Ni2GeSi (space group P21)
functional: PET-OMat-S (machine-learned potential)
B_0: 144 GPa

rhombohedral NiCoV₂Si₂ (space group No. 160)
functional: PET-OMat-S (machine-learned potential)
B_0: 180 GPa

tetragonal ordered MgZr₀.₅Ti₀.₅O₃ (space group No. 123)
functional: r²SCAN+rVV10
B_0: 185 GPa

trigonal NiIrRu₂ (space group No. 156)
functional: PET-OMat-S (machine-learned potential)
B_0: 273 GPa

RuP2 (space group Pnnm), on the lattice of RuAs2
functional: r²SCAN+rVV10
B_0: 94 GPa

L12 Al₃Lu (space group No. 221), fixed LuGa₃ cell
functional: PBE
B_0: 73 GPa

rhombohedral AlInS₃ (space group No. 161)
functional: MACE-MPA-0 (machine-learned potential)
B_0: 81 GPa

orthorhombic Al₇PtTi₄ (space group No. 47)
functional: EAM (force field)
B_0: 71 GPa